First-principles data

* Al3 In5 N8 (C2/m), C2/m ordered phase, 58% dissimilar pairs: DFT-r2SCAN crystal density 6.778 g/cm³, average nearest-neighbor distance 2.037 Å, unit-cell parameter a 10.93 Å, b-axis length 6.518 Å, unit-cell edge length c 5.482 Å, lattice angle β of the conventional cell 105.8 °
* Au1 Cl6 In1 Tl2 (P3̄m1): DFT-PBE crystal density 4.931 g/cm³, average nearest-neighbor distance 2.711 Å, unit-cell parameter a 7.285 Å, unit-cell edge length c 6.838 Å, ⟨dNN⟩ (Au site, 6-fold coordination) 2.812 Å
* Al1 As4 In3 (P3m1): DFT-PBEsol crystal density 5.198 g/cm³, average nearest-neighbor distance 2.565 Å, unit-cell parameter a 4.221 Å, unit-cell edge length c 13.89 Å, first-shell ⟨d⟩ at the As site 2.589 Å
* Mo1 S4 Sn1 (P6̄m2): r2SCAN+D3(BJ) crystal density 4.729 g/cm³, average nearest-neighbor distance 2.497 Å, unit-cell parameter a 3.375 Å, unit-cell edge length c 12.21 Å, ⟨dNN⟩ (Sn site, 6-fold coordination) 2.538 Å
* In1 Li1 (R3̄m): DFT-r2SCAN crystal density 4.749 g/cm³, average nearest-neighbor distance 3.033 Å, unit-cell parameter a 3.195 Å, unit-cell edge length c 14.45 Å, shortest interatomic distance involving In 3.033 Å; vs experiment: In1 Li1 (Fd-3m): density = 5.158 g/cm³ (single crystal, 293 K)
* Ag2O (Fm-3m): DFT-PBE crystal density 7.941 g/cm³, average nearest-neighbor distance 2.506 Å, unit-cell parameter a 5.787 Å, ⟨dNN⟩ (O site, 8-fold coordination) 2.506 Å; vs experiment: Ag2O (Pn-3m): density = 7.1 g/cm³ (293 to 298 K)
* Ca1 Mg1 Sc4 Se8 (F4̄3m): DFT-PBEsol crystal density 4.073 g/cm³, average nearest-neighbor distance 2.647 Å, unit-cell parameter a 11.26 Å, ⟨dNN⟩ (Ca site, 4-fold coordination) 2.710 Å
* Li3Cr2Zn3 (P4mm): DFT-PBE crystal density 4.214 g/cm³, average nearest-neighbor distance 2.733 Å, unit-cell parameter a 3.998 Å, unit-cell edge length c 7.914 Å, ⟨dNN⟩ (Cr site, 13-fold coordination) 2.880 Å
* Cd1 Se1 Sn1 Te1 (Pm): r2SCAN+rVV10 crystal density 6.586 g/cm³, average nearest-neighbor distance 2.880 Å, unit-cell parameter a 4.312 Å, b-axis length 4.259 Å, unit-cell edge length c 12.02 Å, lattice angle β of the conventional cell 90.02 °
* Co1 P1 S3 (C2): rVV10 (remark: not the ground state) crystal density 3.438 g/cm³, unit-cell parameter a 5.840 Å, b-axis length 10.12 Å, lattice angle β of the conventional cell 108.0 °
* Pd (Cmcm): DFT-PBEsol crystal density 11.55 g/cm³, average nearest-neighbor distance 2.645 Å, unit-cell parameter a 2.645 Å, b-axis length 8.657 Å, unit-cell edge length c 2.673 Å, shortest interatomic distance involving Pd 2.645 Å; vs experiment: Pd (Fm-3m): density = 12 g/cm³ (at STP)
* SnGe (P63/mmc): DFT-r2SCAN crystal density 6.591 g/cm³, average nearest-neighbor distance 2.890 Å, unit-cell parameter a 4.019 Å, unit-cell edge length c 6.894 Å, shortest interatomic distance involving Sn 2.890 Å